formula; symmetry; case; observed; method; remark; result
KGaF4; Pnma; -; -; DFT-r2SCAN; -; formation energy -3.03 eV/atom
Ti3BeGe4Sb2(001) surface; P4/nmm; slab: large; -; DFT-r2SCAN; -; adsorption energy of OH by r2SCAN 0.01 eV
AlB2P3; Cc; -; -; DFT-HSE06; -; calculated band gap 1.59 eV
Y2GaSn; P2_1/m; -; -; DFT-r2SCAN; -; volume 25.7 Å³/atom
Ba11PbBi8W4O36; P1; -; -; DFT-r2SCAN; -; net magnetic moment 0.00 μB/atom
Ir6ZnGa4Al; Immm; -; -; DFT-r2SCAN; -; formation energy -0.55 eV/atom
Ba2MgZnAs2F2; P-4m2; neutral zinc vacancy defect; -; DFT-r2SCAN; -; change of the net moment by a vacancy 0.00 μB
NiMo2O7; P2_12_12; -; -; r²SCAN+U; -; formation energy -1.71 eV/atom
Ga3Al4SbAs6; C2; interstitial H; -; r²SCAN, against HSE06's band edges; -; "defect's donor level, below the conduction-band bottom 1.15 eV; defect's deepest level, from the nearer band edge 0.53 eV; defect's acceptor level, above the valence-band top 0.53 eV; formation energy of interstitial H⁺ at the valence-band top 1.43 eV"
Co8Ge; Pmmn; -; -; DFT-r2SCAN; -; formation energy 0.03 eV/atom
ZrTi2O6; Pnma; -; -; DFT-HSE06; -; calculated band gap 4.56 eV
Ba4BiSe3(310) surface; Pm-3m; -; -; r²SCAN+rVV10; -; surface energy 0.50 J/m2
Rb3TlCu2Nb2O2Te6; P-1; -; -; DFT-r2SCAN; -; "shear modulus 6 GPa; Young's modulus 15 GPa"
SbAsS3; P2_1/c; -; density = 3.92 g/cm³ (getchellite, measured specific gravity); r²SCAN+rVV10; -; "density 3.91 g/cm³; energy above competing phases 18 meV/atom; cohesive energy 3.25 eV/atom"
In2Ga7AlAs10; P1; -; -; DFT-HSE06; -; calculated band gap 1.32 eV
Hf5H4S2; I4/mmm; -; -; DFT-r2SCAN; -; net magnetic moment 0.00 μB/atom
Ni3S8; R-3; -; -; DFT-r2SCAN; the magnetic order is undecided; "largest atomic moment 1.10 μB; magnetisation 0.07 T; size of the spin polarisation at Fermi level 27 %; lead of parallel spins over the best other order -25 meV per magnetic atom"
ScV7O19; R-3; -; -; DFT-r2SCAN; -; calculated least direct gap 3.16 eV
CaYNiGa3; P-4m2; -; -; DFT-PBEsol; -; formation energy -0.61 eV/atom
La4Sc4PS10Cl; P1; neutral scandium vacancy defect, Sc-rich; -; DFT-r2SCAN; -; formation energy 6.07 eV
Pd6Au3H(031) surface; Pmmn; -; -; DFT-r2SCAN; -; surface energy 1.19 J/m2
TbCrO3; Pnma; -; -; r²SCAN+U; -; volume 11.0 Å³/atom
Pr2Ni2Pb; Cmmm; -; -; DFT-r2SCAN; -; "density 8.76 g/cm³; energy above competing phases 62 meV/atom; states at Fermi level 0.71 per eV per atom"
BaMg2Ga2N4; P4/m; -; -; DFT-r2SCAN; -; volume 13.4 Å³/atom